First-principles data

At the G0W0@ωB97X-D3(BJ)//ωB97X-D3(BJ) level, gaseous HfMeF (name: fluoro(methyl)hafnium) (remark: not checked against measurements; the spin-orbit correction may lower a closed shell slightly too much) shows a binding energy of occupied level 1 (counted from the highest, with levels of like energy grouped) of 7.0 eV, a binding energy of occupied level 2 (counted from the highest, with levels of like energy grouped) of 10.6 eV, a binding energy of occupied level 3 (counted from the highest, with levels of like energy grouped) of 14.2 eV, a binding energy of occupied level 4 (counted from the highest, with levels of like energy grouped) of 14.2 eV, a binding energy of occupied level 5 (counted from the highest, with levels of like energy grouped) of 14.9 eV and a binding energy of occupied level 6 (counted from the highest, with levels of like energy grouped) of 15.5 eV.
At the r²SCAN+rVV10 level, the Bi_n cluster (n = 3) on a 4H-SiC(0001) slab with all top Si atoms singly H-terminated (minimum-energy piled-up or vertical arrangement) shows a shortest Bi-Bi distance within the cluster of 2.86 Å, a shortest distance to a surface H atom of 3.22 Å, a net Bader charge on the cluster of 0.04 e, a net Hirshfeld spin moment on the cluster of 1.0 μB and an adhesion energy against the free cluster frozen in this shape (positive if bound) of 0.32 eV.
At the DD-PBE0 on HSE06 geometries level, a silicon-on-nitrogen antisite adjacent to nitrogen-site carbon (Si_N–C_N) in β-silicon nitride [P6₃/m, #176] (charge +1, spin 1/2, on the N site with 3 Si at a mean 1.73 Å and the N site with 3 Si at a mean 1.73 Å, about C1 symmetry, nucleus: Si with 3 N at 1.71 to 1.72 Å and 1 Si at 2.21 Å, 2.21 Å from the atom with the most spin) (remark: this charge is never the stable one; the isotropic part lacks core polarization) shows an isotropic ²⁹Si hyperfine coupling a of -20.9 MHz and an axial ²⁹Si hyperfine coupling b (A∥ = a + 2b) of -5.00 MHz.
At the PBE0-D3(BJ)/SMD//B3LYP-D4 with no outer waters level, the aqueous conversion of [Pb(H3SiO4)(OH)(H2O)2] (seesaw, singlet, ligand bound by 1 O, protonated at O ×3) to [Pb(H2SiO4)(H2O)] (trigonal pyramidal, singlet, ligand bound by 2 O, protonated at O ×2) (balanced by liquid water; ligand, in any protonation state: silicate) (remark: not checked against measurements) shows a standard Gibbs energy change at 25 °C of 13.9 kJ/mol.